Calculated properties

formula & case & method & remark & result \\
\hline
low-density amorphous InGaZnO4 (mass density 5.53 g/cm³) containing an O_i defect & at a site where it rests at charge 0 as a peroxide ion, with O bonded to Zn at 2.05 Å, Zn at 2.05 Å, Zn at 2.35 Å, and O bonded to Zn at 2.14 Å, In at 2.20 Å, In at 2.26 Å & r²SCAN & a learned potential made the glass; not checked against measurements, and a related check on crystals missed; a single hole may be bound too weakly; one site in one model & effective correlation energy U -0.13 eV \\
a C vacancy near the interface of SiO2 on the polar faces of 4H-SiC & 1.3 Å into the 4H-SiC from interface 1, the Si face, (0001), of 4H-SiC against SiO2, at a site bonded to 4 Si & HISS & one site in one model; the defect moves or rebonds away from this site; includes a wider rearrangement of the stack; the same calculation in HSE06 missed its lab check & effective correlation energy U (charge +1) 0.14 eV; effective correlation energy U (charge 0) 1.51 eV \\